Relaxed structures from a DFT study of atomic Cl adsorbed on Ru/Si-terminated CsCl-type RuSi(110) precovered with 3.1 Cl per nm²

They can include metastable forms and reference structures, such as a clean host or a free molecule. Learned potentials proposed many of the starting structures, and made any amorphous part.

A slab (Cl3Ru32Si32), relaxed in rev-vdW-DF2 with the first 32 atoms held:
67
Lattice="10.1525 0 0 -3.3842 9.5719 0 0 0 22.5" pbc="T T F"
Ru 0.846 1.196 6
Si 3.384 1.196 6
Ru 5.922 1.196 6
Si 8.46 1.196 6
Si 0 3.59 6
Ru 2.538 3.59 6
Si 5.076 3.59 6
Ru 7.614 3.59 6
Ru -0.846 5.982 6
Si 1.692 5.982 6
Ru 4.23 5.982 6
Si 6.768 5.982 6
Si -1.692 8.375 6
Ru 0.846 8.375 6
Si 3.384 8.375 6
Ru 5.922 8.375 6
Si 0 0 8.072
Ru 2.538 0 8.072
Si 5.076 0 8.072
Ru 7.614 0 8.072
Ru -0.846 2.393 8.072
Si 1.692 2.393 8.072
Ru 4.23 2.393 8.072
Si 6.768 2.393 8.072
Si -1.692 4.786 8.072
Ru 0.846 4.786 8.072
Si 3.384 4.786 8.072
Ru 5.922 4.786 8.072
Ru -2.538 7.179 8.072
Si 0 7.179 8.072
Ru 2.538 7.179 8.072
Si 5.076 7.179 8.072
Ru 0.846 1.194 10.114
Ru 5.921 1.198 10.108
Ru 2.549 3.585 10.094
Ru 7.612 3.59 10.108
Ru -0.862 5.996 10.102
Ru 4.239 5.973 10.094
Ru 0.828 8.386 10.102
Ru 5.924 8.377 10.114
Si 3.386 1.195 10.162
Si 8.456 1.2 10.163
Si -0.006 3.601 10.197
Si 5.068 3.595 10.223
Si 1.688 5.986 10.154
Si 6.77 5.981 10.162
Si -1.67 8.359 10.217
Si 3.372 8.377 10.197
Ru 0.887 4.826 12.125
Ru 2.515 7.126 12.124
Ru 2.599 0.047 12.166
Ru 7.628 0.069 12.158
Ru 4.207 2.333 12.157
Si 6.702 2.44 12.22
Ru 9.246 2.356 12.158
Si 1.626 2.487 12.189
Si -1.605 4.745 12.21
Ru 5.972 4.827 12.157
Ru 7.589 7.106 12.166
Si 4.966 7.21 12.189
Si -3.275 9.495 12.175
Si 1.76 9.503 12.21
Si 3.409 4.769 12.284
Si -0.021 7.194 12.36
Cl 9.209 0.667 14.182
Cl 2.751 1.575 14.252
Cl 6.199 6.45 14.252

A slab (Cl3Ru32Si32), relaxed in rev-vdW-DF2 with the first 32 atoms held:
67
Lattice="10.1525 0 0 -3.3842 9.5719 0 0 0 22.5" pbc="T T F"
Ru 0.846 1.196 6
Si 3.384 1.196 6
Ru 5.922 1.196 6
Si 8.46 1.196 6
Si 0 3.59 6
Ru 2.538 3.59 6
Si 5.076 3.59 6
Ru 7.614 3.59 6
Ru -0.846 5.982 6
Si 1.692 5.982 6
Ru 4.23 5.982 6
Si 6.768 5.982 6
Si -1.692 8.375 6
Ru 0.846 8.375 6
Si 3.384 8.375 6
Ru 5.922 8.375 6
Si 0 0 8.072
Ru 2.538 0 8.072
Si 5.076 0 8.072
Ru 7.614 0 8.072
Ru -0.846 2.393 8.072
Si 1.692 2.393 8.072
Ru 4.23 2.393 8.072
Si 6.768 2.393 8.072
Si -1.692 4.786 8.072
Ru 0.846 4.786 8.072
Si 3.384 4.786 8.072
Ru 5.922 4.786 8.072
Ru -2.538 7.179 8.072
Si 0 7.179 8.072
Ru 2.538 7.179 8.072
Si 5.076 7.179 8.072
Ru 0.855 1.197 10.111
Ru 5.912 1.202 10.103
Ru 2.541 3.581 10.112
Ru 7.617 3.586 10.103
Ru -0.841 5.981 10.103
Ru 4.247 5.973 10.093
Ru 0.837 8.384 10.103
Ru 5.937 8.364 10.093
Si 3.399 1.186 10.223
Si 8.463 1.189 10.197
Si -0.002 3.591 10.161
Si 5.076 3.591 10.16
Si 1.7 5.983 10.198
Si 6.756 5.991 10.221
Si -1.693 8.375 10.16
Si 3.388 8.373 10.156
Ru 2.572 7.22 12.125
Ru 4.204 9.526 12.125
Si 10.071 0.04 12.176
Si 6.851 2.31 12.247
Ru -0.849 2.474 12.157
Ru 4.247 2.471 12.164
Ru 0.77 4.762 12.157
Ru 5.863 4.755 12.154
Si 8.386 4.838 12.164
Si 3.319 4.85 12.176
Si 0.106 7.129 12.248
Ru -2.529 7.244 12.153
Ru -0.915 9.53 12.164
Si 5.055 0.015 12.271
Si 1.792 2.323 12.26
Si 5.096 7.165 12.349
Cl 0.63 3.143 14.222
Cl 5.659 3.15 14.251
Cl -1.08 7.976 14.251

A slab (Cl3Ru32Si32), relaxed in rev-vdW-DF2 with the first 32 atoms held:
67
Lattice="10.1525 0 0 -3.3842 9.5719 0 0 0 22.5" pbc="T T F"
Ru 0.846 1.196 6
Si 3.384 1.196 6
Ru 5.922 1.196 6
Si 8.46 1.196 6
Si 0 3.59 6
Ru 2.538 3.59 6
Si 5.076 3.59 6
Ru 7.614 3.59 6
Ru -0.846 5.982 6
Si 1.692 5.982 6
Ru 4.23 5.982 6
Si 6.768 5.982 6
Si -1.692 8.375 6
Ru 0.846 8.375 6
Si 3.384 8.375 6
Ru 5.922 8.375 6
Si 0 0 8.072
Ru 2.538 0 8.072
Si 5.076 0 8.072
Ru 7.614 0 8.072
Ru -0.846 2.393 8.072
Si 1.692 2.393 8.072
Ru 4.23 2.393 8.072
Si 6.768 2.393 8.072
Si -1.692 4.786 8.072
Ru 0.846 4.786 8.072
Si 3.384 4.786 8.072
Ru 5.922 4.786 8.072
Ru -2.538 7.179 8.072
Si 0 7.179 8.072
Ru 2.538 7.179 8.072
Si 5.076 7.179 8.072
Ru 0.864 1.19 10.1
Ru 5.913 1.199 10.106
Ru 2.548 3.584 10.104
Ru 7.601 3.605 10.094
Ru -0.854 5.989 10.096
Ru 4.225 5.987 10.109
Ru 0.849 8.378 10.124
Ru 5.924 8.375 10.101
Si 3.364 1.211 10.22
Si 8.462 1.198 10.195
Si -0.002 3.587 10.153
Si 5.076 3.591 10.16
Si 1.692 5.974 10.195
Si 6.779 5.976 10.221
Si -1.693 8.377 10.161
Si 3.385 8.371 10.163
Ru -0.828 2.432 12.118
Ru 0.8 4.733 12.129
Ru 4.225 9.502 12.15
Si 4.985 0.089 12.211
Si 10.089 0.062 12.204
Ru 4.303 2.434 12.165
Si 6.844 2.353 12.173
Ru 5.916 4.72 12.154
Si 3.268 4.839 12.248
Si 0.074 7.075 12.196
Si 5.146 7.128 12.192
Ru -2.524 7.244 12.155
Ru 2.61 7.212 12.168
Ru -0.916 9.533 12.162
Si 1.705 2.364 12.315
Si 8.431 4.794 12.313
Cl -1.024 7.954 14.233
Cl 2.676 8.81 14.207
Cl 4.475 3.974 14.251

A slab (Cl3Ru32Si32), relaxed in rev-vdW-DF2 with the first 32 atoms held:
67
Lattice="10.1525 0 0 -3.3842 9.5719 0 0 0 22.5" pbc="T T F"
Ru 0.846 1.196 6
Si 3.384 1.196 6
Ru 5.922 1.196 6
Si 8.46 1.196 6
Si 0 3.59 6
Ru 2.538 3.59 6
Si 5.076 3.59 6
Ru 7.614 3.59 6
Ru -0.846 5.982 6
Si 1.692 5.982 6
Ru 4.23 5.982 6
Si 6.768 5.982 6
Si -1.692 8.375 6
Ru 0.846 8.375 6
Si 3.384 8.375 6
Ru 5.922 8.375 6
Si 0 0 8.072
Ru 2.538 0 8.072
Si 5.076 0 8.072
Ru 7.614 0 8.072
Ru -0.846 2.393 8.072
Si 1.692 2.393 8.072
Ru 4.23 2.393 8.072
Si 6.768 2.393 8.072
Si -1.692 4.786 8.072
Ru 0.846 4.786 8.072
Si 3.384 4.786 8.072
Ru 5.922 4.786 8.072
Ru -2.538 7.179 8.072
Si 0 7.179 8.072
Ru 2.538 7.179 8.072
Si 5.076 7.179 8.072
Ru 0.865 1.19 10.092
Ru 5.911 1.2 10.096
Ru 2.544 3.578 10.105
Ru 7.607 3.599 10.096
Ru -0.848 5.973 10.098
Ru 4.243 5.981 10.105
Ru 0.855 8.38 10.097
Ru 5.935 8.36 10.092
Si 3.388 1.197 10.225
Si 8.468 1.191 10.167
Si 0 3.583 10.2
Si 5.087 3.582 10.169
Si 1.698 5.979 10.158
Si 6.769 5.979 10.225
Si -1.694 8.377 10.157
Si 3.39 8.377 10.2
Ru 7.626 0.013 12.123
Ru 9.298 2.378 12.123
Ru 0.834 4.837 12.142
Ru -2.529 7.236 12.144
Ru 2.486 7.173 12.142
Ru -0.895 9.544 12.144
Si 5.088 0.021 12.231
Si 1.677 2.378 12.249
Ru 4.241 2.45 12.166
Si 3.384 4.786 12.205
Ru 5.873 4.757 12.166
Si 8.445 4.768 12.231
Si 0.015 7.168 12.2
Si 5.085 7.199 12.249
Si 10.108 0.032 12.251
Si 6.824 2.354 12.29
Cl 2.375 5.5 14.247
Cl 5.583 3.229 14.293
Cl -1.015 7.892 14.258

A slab (Cl4Ru32Si32), relaxed in rev-vdW-DF2 with the first 32 atoms held:
68
Lattice="10.1525 0 0 -3.3842 9.5719 0 0 0 22.5" pbc="T T F"
Ru 0.846 1.196 6
Si 3.384 1.196 6
Ru 5.922 1.196 6
Si 8.46 1.196 6
Si 0 3.59 6
Ru 2.538 3.59 6
Si 5.076 3.59 6
Ru 7.614 3.59 6
Ru -0.846 5.982 6
Si 1.692 5.982 6
Ru 4.23 5.982 6
Si 6.768 5.982 6
Si -1.692 8.375 6
Ru 0.846 8.375 6
Si 3.384 8.375 6
Ru 5.922 8.375 6
Si 0 0 8.072
Ru 2.538 0 8.072
Si 5.076 0 8.072
Ru 7.614 0 8.072
Ru -0.846 2.393 8.072
Si 1.692 2.393 8.072
Ru 4.23 2.393 8.072
Si 6.768 2.393 8.072
Si -1.692 4.786 8.072
Ru 0.846 4.786 8.072
Si 3.384 4.786 8.072
Ru 5.922 4.786 8.072
Ru -2.538 7.179 8.072
Si 0 7.179 8.072
Ru 2.538 7.179 8.072
Si 5.076 7.179 8.072
Ru 0.846 1.197 10.11
Ru 5.922 1.197 10.116
Ru 2.538 3.59 10.11
Ru 7.615 3.59 10.115
Ru -0.846 5.983 10.116
Ru 4.23 5.983 10.11
Ru 0.846 8.375 10.115
Ru 5.922 8.376 10.11
Si 3.388 1.194 10.155
Si 8.456 1.2 10.155
Si -0.012 3.598 10.201
Si 5.088 3.582 10.201
Si 1.688 5.986 10.155
Si 6.773 5.98 10.155
Si -1.68 8.367 10.201
Si 3.372 8.384 10.201
Ru 2.593 0.05 12.161
Ru 7.643 0.068 12.162
Ru 4.201 2.325 12.162
Ru 9.252 2.343 12.162
Si 6.693 2.446 12.232
Si 1.595 2.463 12.176
Si -1.617 4.733 12.232
Si 3.481 4.717 12.175
Ru 5.977 4.836 12.161
Ru 0.875 4.854 12.162
Ru 2.483 7.129 12.162
Ru 7.585 7.111 12.162
Si -0.075 7.232 12.232
Si 4.979 7.248 12.175
Si -3.287 9.503 12.175
Si 1.767 9.519 12.232
Cl 9.147 0.715 14.218
Cl 2.697 1.683 14.216
Cl 2.38 5.503 14.218
Cl 6.083 6.467 14.218

A slab (Cl4Ru32Si32), relaxed in rev-vdW-DF2 with the first 32 atoms held:
68
Lattice="10.1525 0 0 -3.3842 9.5719 0 0 0 22.5" pbc="T T F"
Ru 0.846 1.196 6
Si 3.384 1.196 6
Ru 5.922 1.196 6
Si 8.46 1.196 6
Si 0 3.59 6
Ru 2.538 3.59 6
Si 5.076 3.59 6
Ru 7.614 3.59 6
Ru -0.846 5.982 6
Si 1.692 5.982 6
Ru 4.23 5.982 6
Si 6.768 5.982 6
Si -1.692 8.375 6
Ru 0.846 8.375 6
Si 3.384 8.375 6
Ru 5.922 8.375 6
Si 0 0 8.072
Ru 2.538 0 8.072
Si 5.076 0 8.072
Ru 7.614 0 8.072
Ru -0.846 2.393 8.072
Si 1.692 2.393 8.072
Ru 4.23 2.393 8.072
Si 6.768 2.393 8.072
Si -1.692 4.786 8.072
Ru 0.846 4.786 8.072
Si 3.384 4.786 8.072
Ru 5.922 4.786 8.072
Ru -2.538 7.179 8.072
Si 0 7.179 8.072
Ru 2.538 7.179 8.072
Si 5.076 7.179 8.072
Ru 0.853 1.195 10.109
Ru 5.929 1.195 10.109
Ru 2.542 3.584 10.109
Ru 7.618 3.584 10.109
Ru -0.84 5.981 10.109
Ru 4.237 5.981 10.109
Ru 0.85 8.37 10.109
Ru 5.926 8.37 10.109
Si 3.39 1.192 10.207
Si 8.467 1.192 10.207
Si 0.001 3.589 10.153
Si 5.076 3.589 10.154
Si 1.699 5.978 10.207
Si 6.775 5.978 10.207
Si -1.692 8.375 10.154
Si 3.385 8.375 10.153
Si 5.003 0.051 12.169
Si 10.08 0.052 12.169
Ru -0.836 2.47 12.157
Ru 4.239 2.469 12.158
Ru 0.778 4.751 12.157
Si 3.311 4.838 12.169
Ru 5.852 4.751 12.157
Si 8.387 4.837 12.169
Ru -2.529 7.255 12.157
Ru 2.548 7.256 12.157
Ru -0.916 9.538 12.158
Ru 4.162 9.538 12.157
Si 1.788 2.325 12.267
Si 6.865 2.325 12.268
Si 0.097 7.111 12.268
Si 5.172 7.111 12.267
Cl 0.623 3.147 14.238
Cl 5.702 3.149 14.237
Cl -1.067 7.934 14.237
Cl 4.007 7.933 14.238

A slab (Cl4Ru32Si32), relaxed in rev-vdW-DF2 with the first 32 atoms held:
68
Lattice="10.1525 0 0 -3.3842 9.5719 0 0 0 22.5" pbc="T T F"
Ru 0.846 1.196 6
Si 3.384 1.196 6
Ru 5.922 1.196 6
Si 8.46 1.196 6
Si 0 3.59 6
Ru 2.538 3.59 6
Si 5.076 3.59 6
Ru 7.614 3.59 6
Ru -0.846 5.982 6
Si 1.692 5.982 6
Ru 4.23 5.982 6
Si 6.768 5.982 6
Si -1.692 8.375 6
Ru 0.846 8.375 6
Si 3.384 8.375 6
Ru 5.922 8.375 6
Si 0 0 8.072
Ru 2.538 0 8.072
Si 5.076 0 8.072
Ru 7.614 0 8.072
Ru -0.846 2.393 8.072
Si 1.692 2.393 8.072
Ru 4.23 2.393 8.072
Si 6.768 2.393 8.072
Si -1.692 4.786 8.072
Ru 0.846 4.786 8.072
Si 3.384 4.786 8.072
Ru 5.922 4.786 8.072
Ru -2.538 7.179 8.072
Si 0 7.179 8.072
Ru 2.538 7.179 8.072
Si 5.076 7.179 8.072
Ru 0.855 1.193 10.117
Ru 5.921 1.198 10.121
Ru 2.544 3.582 10.117
Ru 7.62 3.584 10.101
Ru -0.839 5.979 10.101
Ru 4.23 5.982 10.105
Ru 0.844 8.376 10.121
Ru 5.923 8.376 10.105
Si 3.379 1.2 10.198
Si 8.471 1.19 10.204
Si 0.002 3.588 10.154
Si 5.075 3.591 10.155
Si 1.701 5.975 10.204
Si 6.768 5.983 10.203
Si -1.694 8.376 10.155
Si 3.387 8.373 10.155
Ru 5.872 4.752 12.146
Ru -2.523 7.238 12.146
Si 10.073 0.045 12.202
Si 4.966 0.078 12.179
Si 6.878 2.349 12.216
Ru -0.843 2.476 12.159
Ru 4.253 2.477 12.171
Ru 0.768 4.755 12.159
Si 3.315 4.846 12.202
Si 8.392 4.835 12.174
Si 0.078 7.09 12.215
Si 5.142 7.132 12.225
Ru 2.603 7.216 12.156
Ru -0.918 9.523 12.171
Ru 4.217 9.498 12.156
Si 1.801 2.316 12.267
Cl 5.681 3.077 14.234
Cl 0.616 3.156 14.229
Cl -1.009 7.977 14.234
Cl 2.638 8.904 14.195

A slab (Cl4Ru32Si32), relaxed in rev-vdW-DF2 with the first 32 atoms held:
68
Lattice="10.1525 0 0 -3.3842 9.5719 0 0 0 22.5" pbc="T T F"
Ru 0.846 1.196 6
Si 3.384 1.196 6
Ru 5.922 1.196 6
Si 8.46 1.196 6
Si 0 3.59 6
Ru 2.538 3.59 6
Si 5.076 3.59 6
Ru 7.614 3.59 6
Ru -0.846 5.982 6
Si 1.692 5.982 6
Ru 4.23 5.982 6
Si 6.768 5.982 6
Si -1.692 8.375 6
Ru 0.846 8.375 6
Si 3.384 8.375 6
Ru 5.922 8.375 6
Si 0 0 8.072
Ru 2.538 0 8.072
Si 5.076 0 8.072
Ru 7.614 0 8.072
Ru -0.846 2.393 8.072
Si 1.692 2.393 8.072
Ru 4.23 2.393 8.072
Si 6.768 2.393 8.072
Si -1.692 4.786 8.072
Ru 0.846 4.786 8.072
Si 3.384 4.786 8.072
Ru 5.922 4.786 8.072
Ru -2.538 7.179 8.072
Si 0 7.179 8.072
Ru 2.538 7.179 8.072
Si 5.076 7.179 8.072
Ru 0.854 1.192 10.108
Ru 5.914 1.201 10.108
Ru 2.538 3.589 10.129
Ru 7.615 3.589 10.099
Ru -0.838 5.978 10.108
Ru 4.221 5.986 10.108
Ru 0.846 8.375 10.129
Ru 5.922 8.375 10.099
Si 3.384 1.196 10.201
Si 8.46 1.196 10.203
Si 0 3.59 10.155
Si 5.077 3.589 10.155
Si 1.692 5.982 10.2
Si 6.768 5.982 10.203
Si -1.693 8.376 10.155
Si 3.384 8.374 10.155
Ru -0.84 2.458 12.145
Ru 5.917 4.721 12.145
Ru -2.533 7.244 12.145
Ru 4.224 9.507 12.144
Si 10.083 0.044 12.197
Si 4.99 0.096 12.223
Si 1.778 2.297 12.222
Si 6.837 2.349 12.197
Ru 4.309 2.434 12.17
Ru 0.768 4.745 12.17
Si 8.392 4.83 12.198
Si 3.298 4.882 12.223
Si 0.086 7.083 12.222
Si 5.145 7.135 12.197
Ru 2.616 7.22 12.171
Ru -0.925 9.53 12.17
Cl 0.703 3.178 14.225
Cl 4.369 3.998 14.225
Cl -0.988 7.963 14.225
Cl 2.68 8.785 14.226

A slab (Cl4Ru32Si32), relaxed in rev-vdW-DF2 with the first 32 atoms held:
68
Lattice="10.1525 0 0 -3.3842 9.5719 0 0 0 22.5" pbc="T T F"
Ru 0.846 1.196 6
Si 3.384 1.196 6
Ru 5.922 1.196 6
Si 8.46 1.196 6
Si 0 3.59 6
Ru 2.538 3.59 6
Si 5.076 3.59 6
Ru 7.614 3.59 6
Ru -0.846 5.982 6
Si 1.692 5.982 6
Ru 4.23 5.982 6
Si 6.768 5.982 6
Si -1.692 8.375 6
Ru 0.846 8.375 6
Si 3.384 8.375 6
Ru 5.922 8.375 6
Si 0 0 8.072
Ru 2.538 0 8.072
Si 5.076 0 8.072
Ru 7.614 0 8.072
Ru -0.846 2.393 8.072
Si 1.692 2.393 8.072
Ru 4.23 2.393 8.072
Si 6.768 2.393 8.072
Si -1.692 4.786 8.072
Ru 0.846 4.786 8.072
Si 3.384 4.786 8.072
Ru 5.922 4.786 8.072
Ru -2.538 7.179 8.072
Si 0 7.179 8.072
Ru 2.538 7.179 8.072
Si 5.076 7.179 8.072
Ru 0.846 1.196 10.11
Ru 5.922 1.196 10.116
Ru 2.538 3.589 10.11
Ru 7.615 3.589 10.116
Ru -0.846 5.982 10.116
Ru 4.23 5.982 10.11
Ru 0.846 8.375 10.116
Ru 5.922 8.375 10.11
Si 3.389 1.194 10.155
Si 8.457 1.199 10.155
Si -0.012 3.598 10.201
Si 5.088 3.581 10.201
Si 1.688 5.985 10.155
Si 6.772 5.979 10.155
Si -1.68 8.367 10.201
Si 3.373 8.384 10.201
Ru 2.594 0.051 12.161
Ru 7.644 0.068 12.162
Ru 4.202 2.325 12.162
Ru 9.252 2.343 12.163
Si 6.694 2.446 12.232
Si 1.595 2.461 12.175
Si -1.617 4.733 12.232
Si 3.482 4.717 12.175
Ru 5.977 4.836 12.162
Ru 0.875 4.854 12.162
Ru 2.484 7.128 12.162
Ru 7.585 7.11 12.162
Si -0.075 7.232 12.231
Si 4.979 7.247 12.175
Si -3.286 9.503 12.176
Si 1.768 9.519 12.232
Cl 9.147 0.714 14.218
Cl 2.702 1.684 14.218
Cl 2.377 5.499 14.219
Cl 6.086 6.467 14.219

A slab (Cl4Ru32Si32), relaxed in rev-vdW-DF2 with the first 32 atoms held:
68
Lattice="10.1525 0 0 -3.3842 9.5719 0 0 0 22.5" pbc="T T F"
Ru 0.846 1.196 6
Si 3.384 1.196 6
Ru 5.922 1.196 6
Si 8.46 1.196 6
Si 0 3.59 6
Ru 2.538 3.59 6
Si 5.076 3.59 6
Ru 7.614 3.59 6
Ru -0.846 5.982 6
Si 1.692 5.982 6
Ru 4.23 5.982 6
Si 6.768 5.982 6
Si -1.692 8.375 6
Ru 0.846 8.375 6
Si 3.384 8.375 6
Ru 5.922 8.375 6
Si 0 0 8.072
Ru 2.538 0 8.072
Si 5.076 0 8.072
Ru 7.614 0 8.072
Ru -0.846 2.393 8.072
Si 1.692 2.393 8.072
Ru 4.23 2.393 8.072
Si 6.768 2.393 8.072
Si -1.692 4.786 8.072
Ru 0.846 4.786 8.072
Si 3.384 4.786 8.072
Ru 5.922 4.786 8.072
Ru -2.538 7.179 8.072
Si 0 7.179 8.072
Ru 2.538 7.179 8.072
Si 5.076 7.179 8.072
Ru 0.852 1.189 10.117
Ru 5.929 1.191 10.101
Ru 2.538 3.589 10.105
Ru 7.622 3.586 10.101
Ru -0.848 5.983 10.121
Ru 4.231 5.983 10.105
Ru 0.845 8.377 10.121
Ru 5.931 8.372 10.117
Si 3.383 1.198 10.155
Si 8.463 1.195 10.154
Si 0.01 3.582 10.204
Si 5.076 3.59 10.203
Si 1.695 5.98 10.155
Si 6.767 5.983 10.155
Si -1.697 8.379 10.198
Si 3.395 8.369 10.204
Ru 4.18 2.359 12.146
Ru 5.938 4.845 12.146
Ru 2.561 0.084 12.171
Ru 7.617 0.083 12.159
Si 6.7 2.441 12.174
Ru 9.229 2.363 12.159
Si 1.623 2.452 12.202
Si -1.614 4.697 12.216
Si 3.45 4.739 12.225
Ru 0.911 4.823 12.156
Ru 2.525 7.105 12.156
Ru 7.543 7.13 12.171
Si 4.997 7.224 12.202
Si -0.111 7.257 12.178
Si 1.802 9.528 12.216
Si -3.275 9.495 12.267
Cl 3.99 0.684 14.234
Cl 9.078 0.761 14.228
Cl 7.452 5.583 14.233
Cl 0.946 6.511 14.195

A slab (Cl4Ru32Si32), relaxed in rev-vdW-DF2 with the first 32 atoms held:
68
Lattice="10.1525 0 0 -3.3842 9.5719 0 0 0 22.5" pbc="T T F"
Ru 0.846 1.196 6
Si 3.384 1.196 6
Ru 5.922 1.196 6
Si 8.46 1.196 6
Si 0 3.59 6
Ru 2.538 3.59 6
Si 5.076 3.59 6
Ru 7.614 3.59 6
Ru -0.846 5.982 6
Si 1.692 5.982 6
Ru 4.23 5.982 6
Si 6.768 5.982 6
Si -1.692 8.375 6
Ru 0.846 8.375 6
Si 3.384 8.375 6
Ru 5.922 8.375 6
Si 0 0 8.072
Ru 2.538 0 8.072
Si 5.076 0 8.072
Ru 7.614 0 8.072
Ru -0.846 2.393 8.072
Si 1.692 2.393 8.072
Ru 4.23 2.393 8.072
Si 6.768 2.393 8.072
Si -1.692 4.786 8.072
Ru 0.846 4.786 8.072
Si 3.384 4.786 8.072
Ru 5.922 4.786 8.072
Ru -2.538 7.179 8.072
Si 0 7.179 8.072
Ru 2.538 7.179 8.072
Si 5.076 7.179 8.072
Ru 0.837 1.209 10.101
Ru 5.91 1.216 10.083
Ru 2.551 3.58 10.117
Ru 7.62 3.589 10.117
Ru -0.854 5.988 10.096
Ru 4.219 5.977 10.112
Ru 0.848 8.371 10.11
Ru 5.924 8.376 10.09
Si 3.389 1.192 10.164
Si 8.463 1.208 10.154
Si 0.011 3.595 10.188
Si 5.06 3.59 10.219
Si 1.697 5.98 10.191
Si 6.761 5.978 10.155
Si -1.69 8.374 10.209
Si 3.374 8.383 10.182
Ru 2.585 0.016 12.138
Ru 7.652 0.038 12.097
Ru 0.853 4.822 12.138
Ru 7.538 7.144 12.145
Ru 4.229 2.29 12.176
Ru 9.308 2.315 12.171
Si 6.663 2.421 12.223
Si -1.593 4.738 12.208
Ru 5.942 4.844 12.157
Si -0.051 7.169 12.211
Ru 2.591 7.178 12.171
Si 5.041 7.218 12.185
Si -3.325 9.523 12.196
Si 1.601 2.443 12.277
Si 3.413 4.771 12.269
Si 1.737 9.529 12.315
Cl 7.851 1.805 14.217
Cl 7.367 5.486 14.232
Cl 2.824 1.705 14.255
Cl 2.037 8.409 14.364

A slab (Cl4Ru32Si32), relaxed in rev-vdW-DF2 with the first 32 atoms held:
68
Lattice="10.1525 0 0 -3.3842 9.5719 0 0 0 22.5" pbc="T T F"
Ru 0.846 1.196 6
Si 3.384 1.196 6
Ru 5.922 1.196 6
Si 8.46 1.196 6
Si 0 3.59 6
Ru 2.538 3.59 6
Si 5.076 3.59 6
Ru 7.614 3.59 6
Ru -0.846 5.982 6
Si 1.692 5.982 6
Ru 4.23 5.982 6
Si 6.768 5.982 6
Si -1.692 8.375 6
Ru 0.846 8.375 6
Si 3.384 8.375 6
Ru 5.922 8.375 6
Si 0 0 8.072
Ru 2.538 0 8.072
Si 5.076 0 8.072
Ru 7.614 0 8.072
Ru -0.846 2.393 8.072
Si 1.692 2.393 8.072
Ru 4.23 2.393 8.072
Si 6.768 2.393 8.072
Si -1.692 4.786 8.072
Ru 0.846 4.786 8.072
Si 3.384 4.786 8.072
Ru 5.922 4.786 8.072
Ru -2.538 7.179 8.072
Si 0 7.179 8.072
Ru 2.538 7.179 8.072
Si 5.076 7.179 8.072
Ru 0.853 1.194 10.109
Ru 5.93 1.194 10.109
Ru 2.543 3.583 10.109
Ru 7.619 3.583 10.109
Ru -0.839 5.98 10.109
Ru 4.237 5.98 10.109
Ru 0.85 8.369 10.109
Ru 5.927 8.369 10.109
Si 3.391 1.191 10.206
Si 8.468 1.192 10.206
Si 0 3.588 10.154
Si 5.077 3.589 10.154
Si 1.699 5.977 10.206
Si 6.776 5.977 10.206
Si -1.692 8.374 10.154
Si 3.385 8.375 10.154
Si 5.004 0.051 12.17
Si 10.08 0.051 12.17
Ru -0.835 2.469 12.158
Ru 4.242 2.468 12.156
Ru 0.779 4.75 12.157
Ru 5.854 4.75 12.158
Si 3.312 4.837 12.17
Si 8.388 4.837 12.17
Ru -2.527 7.253 12.158
Ru 2.549 7.256 12.157
Ru -0.915 9.536 12.157
Ru 4.164 9.536 12.158
Si 1.79 2.324 12.267
Si 6.866 2.324 12.267
Si 0.098 7.11 12.267
Si 5.174 7.11 12.266
Cl 0.629 3.147 14.237
Cl 5.703 3.146 14.237
Cl -1.065 7.935 14.237
Cl 4.005 7.928 14.237
